Calculated properties

Q: What does PBEsol give for a neutral oxygen vacancy (site 3 of 4) in CaCuW2O8 in P-1 (36-atom supercell)?
A: The net spin magnetisation per cell is 1 μ_B and the maximum atom-resolved spin moment is 0.444 μ_B.

Task: estimate the r²SCAN result for a neutral sulfur antisite on the silver site in KMgAgS2 in P2/c (40-atom supercell).
Answer: net spin magnetisation per cell 1 μ_B and maximum atom-resolved spin moment 0.248 μ_B

Task: estimate the LDA+U result for a substitutional magnesium impurity at the lithium site (site 1 of 3) in Li3NpO4 in Fmmm (1 in every 12 substituted).
Answer: net spin magnetisation per cell 9 μ_B and maximum atom-resolved spin moment 2.428 μ_B

Q: What does mBEEF give for a neutral Al vacancy (site 1 of 2) in CdAl2SnO6 in R3 (40-atom cell)?
A: The net spin magnetisation per cell is 3 μ_B and the maximum atom-resolved spin moment is 0.512 μ_B.

Task: estimate the PBEsol result for a neutral thallium vacancy in Li2TlI3 in P-4m2 (48-atom supercell).
Answer: net spin magnetisation per cell 0.919 μ_B and maximum atom-resolved spin moment 0.044 μ_B

Q: What does optB86b-vdW give for a neutral indium antisite on the arsenic site (site 6 of 7) in In5Al2As7 in P1 (28-atom supercell) (remark: doubtful)?
A: The net spin magnetisation per cell is 0.369 μ_B and the maximum atom-resolved spin moment is 0.055 μ_B.

Q: What does PBEsol give for a substitutional mercury impurity at the aluminum site (next to 6 Al and 6 Co) in Co3CuAl3 in R3m (with 16.7% mercury) (remark: doubtful: the result may have an error that comes from the set-up or the analysis)?
A: The net spin magnetisation per cell is 7.295 μ_B.

Q: What does PBEsol+SOC give for a substitutional nickel impurity at the aluminum site in delafossite silver aluminium oxide in R-3m (with 25% nickel)?
A: The net spin magnetisation per cell is 1 μ_B, the maximum atom-resolved spin moment is 0.762 μ_B and the magnitude of the largest atomic orbital magnetic moment is 0.053 μ_B.

Q: What does HSE06 give for a neutral selenium vacancy in Na2FeSe2 in Ibam (30-atom supercell) (remark: not the ground state)?
A: The net spin magnetisation per cell is 22 μ_B and the maximum atom-resolved spin moment is 3.469 μ_B.

Q: What does PBEsol give for a substitutional ruthenium impurity at the cobalt site (next to 4 Mn and 8 Ni) in MnFeCo2Ni4 in P4/mmm (1 in every 8 substituted) (remark: doubtful)?
A: The net spin magnetisation per cell is 40.86 μ_B.

Task: estimate the PBEsol result for Cl substituting for S (3-fold site) in a sheet of ZrS3 (8.33% Cl) (remark: doubtful).
Answer: net spin magnetisation per cell 0.200 μ_B and maximum atom-resolved spin moment 0.068 μ_B

Task: estimate the PBEsol result for Na substituting for Gd in hexagonal Gd2O3 in P-3m1 (16.7% Na).
Answer: net spin magnetisation per cell 33 μ_B and maximum atom-resolved spin moment 6.770 μ_B